Simulation summary

a-In<sub>2</sub>O<sub>3</sub>, O atom (bonded to 3 In; 3.28 Å from the defect) at an O vacancy (charge +2; the missing O was bonded to 4 In; nearest metals In at 2.2 Å, In at 2.3 Å, In at 2.3 Å, In at 2.7 Å and In at 3.6 Å) by LAK on r2SCAN geometries (remark: such values missed their lab check; a learned potential made the glass; includes a lasting rearrangement of the glass) => C_Q(¹⁷O) 4.44 MHz
surface reaction SiIN(CH<sub>3</sub>)<sub>2</sub>(a) → N(CH<sub>3</sub>)<sub>2</sub>(a) + SiI(a) on ZrSi<sub>2</sub>(021) terminated by Si (cell with c < a < b) by harmonic transition-state theory on RPBE//rev-vdW-DF2 => log10 of the forward rate constant in s⁻¹ at 200 °C 6.2, log10 of the forward rate constant in s⁻¹ at 300 °C 7.2, log10 of the forward rate constant in s⁻¹ at 400 °C 7.9, log10 of the reverse reaction rate per site in s⁻¹ at unit coverages and 300 °C 2.8
C5H5 adsorbed on Co(0001), 0.85 nm² cell by r2SCAN+rVV10//rev-vdW-DF2 (remark: not checked against measurements; its magnetic state may differ from rev-vdW-DF2's) => average formation energy per adsorbate with respect to CH<sub>4</sub> and H<sub>2</sub> gases, 3.5 adsorbates/nm² 5.48 eV
wurtzite-type Al<sub>0.67</sub>Sc<sub>0.33</sub>N with yttrium substituted on 12.5% of the cation sites, stress-free, one quasi-random Al26Sc16Y6N48 cell by r2SCAN+rVV10 (remark: this method missed its lab check) => high-frequency dielectric constant perpendicular to the c axis 5.31, ε<sub>∞</sub>,∥ 5.52